Simulation summary

Formula & Space group & Functional & Remark & Formation energy per atom [eV per atom] \\
\hline
La2CdSi & Pmmm & MACE-MPA-0 (machine-learned potential) & doubtful: it relaxed to a cell whose proportions differ from the given one's by over 8% & -0.5 \\
Li$_{2}$MgGeSe$_{2}$S$_{2}$ & C2, no. 5 & DFT (PBEsol) & - & -1.0 \\
Al$_{3}$BN$_{2}$As$_{2}$ & Cm, no. 8 & DFT-LDA & - & -0.7 \\
MgBi$_{2}$F$_{12}$ & P$\bar{1}$, no. 2 & HSE06+D3(BJ) & - & -2.2 \\
V$_{2}$WTa$_{2}$ & R$\bar{3}$m, no. 166 & DFT-LDA & doubtful: it includes the strain energy of another functional's geometry & 0.0 \\
Rb$_{2}$LiAlF$_{6}$ & P$\bar{3}$m1, no. 164 & DFT-LDA & doubtful: it includes the strain energy of another functional's geometry & -3.4 \\
PtCu$_{2}$Al & F$\bar{4}$3m, no. 216 & MACE-MPA-0 (machine-learned potential) & - & -0.5 \\
LaRuIn$_{5}$ & P4/mmm, no. 123 & hybrid DFT (HSE06) & - & -0.4 \\
ordered HgBr$_{0.5}$I$_{0.5}$ & P4$_{2}$cm, no. 101 & DFT-LDA & doubtful: it includes the strain energy of another functional's geometry & -0.2 \\
LaYCu$_{2}$Ga$_{6}$ & Amm2, no. 38 & DFT (PBEsol) & - & -0.6 \\
RbGaH & R$\bar{3}$m, no. 166 & WC & - & -0.3 \\
Rb2LiOCl & P4/mmm & MS0 & - & -1.7 \\
ordered Ga$_{0.5}$Al$_{0.5}$As$_{0.25}$Sb$_{0.75}$ & P3m1, no. 156 & PET-OMat-S (machine-learned potential) & - & -0.2 \\
TaGe2 & I4/mcm & AM05 & - & -0.1 \\
TiGaSi & Cmcm, no. 63 & DFT (r2SCAN) & - & -0.5 \\
KPS & P2$_{1}$/m, no. 11 & optPBE-vdW & - & -0.8 \\